crystal	symmetry	system	theory	remark	result
BaCa5Te6	C2/m	Mn on Ca's site, site 2d at 0 0.5 0.5	r2SCAN+rVV10 with HSE06 band edges	-	number of singly occupied orbitals in the +1 charge state 4; number of singly occupied orbitals in the 0 charge state 5
BaAgSeI	R-3m	-	HSE	-	theoretical band gap of the monolayer 2.55 eV
beta-CsSnI3	-	(001) slab, top layer half a plane of SnI2, then CsI, from the bulk band edges	r2SCAN+rVV10	-	conduction band minimum below the vacuum level 3.84 eV
CuAsO4	C2/m	arsenic vacancy (V_As)	r2SCAN+rVV10 with HSE06 band edges	further charges may be stable	number of singly occupied orbitals in the +1 charge state 0.00; number of singly occupied orbitals in the 0 charge state 1; number of singly occupied orbitals in the -1 charge state 2